DFT results

r2SCAN meta-GGA gives B8 AlAs(11-22) surface a work function of 5.1 eV. r2SCAN, against HSE06's band edges gives a substitutional iron impurity at the aluminum site in tetragonal CuZnAl2Si3BN8 (P-4) an acceptor transition level relative to the valence band maximum of 2.27 eV and a deepest defect level measured from the nearest band edge of 1.50 eV. r2SCAN+rVV10 gives BaCu2TiS4 (P3121) an E_form of -1.3 eV atom⁻¹. r2SCAN meta-GGA gives tetragonal Sr11As6O2(100) surface (P-4m2) (remark: may be polar) a surface energy per unit area of 0.8 J/m². vdW-DF-cx gives rhombohedral BSe (R-3m) a V/N of 16 Å³ per atom. r2SCAN meta-GGA predicts that BaRuO4 (P21/c) has a bulk modulus K of 49 GPa. r2SCAN meta-GGA gives cubic Ba4GeP4 (P-43n) a volumetric mass density of 4.34 g/cm3, a ΔE vs. competing phases of -7 meV per atom and an E_coh of 3.98 eV atom⁻¹. r2SCAN meta-GGA gives triclinic K2ZnSb(SH)S3 (P-1) a volumetric mass density of 2.94 g/cm3, a ΔE vs. competing phases of -9 meV per atom and an E_coh of 3.13 eV atom⁻¹.